First-principles data

Mo(cyclo[CCHCHCHCH])(CO)2(NO) adsorbed on Mo(110) / rev-vdW-DF2 (remark: a ligand is bound by another atom than usual; some starts fell apart, so it may be short-lived) / shortest bond from adsorbate Mo to surface Mo 2.60 Å / shortest bond from adsorbate C to surface Mo 2.01 Å / shortest bond from adsorbate O to surface Mo 2.13 Å / shortest bond from adsorbate N to surface Mo 2.03 Å / longest Mo-C bond length within the adsorbate 2.60 Å / longest C-C bond length within the adsorbate 1.50 Å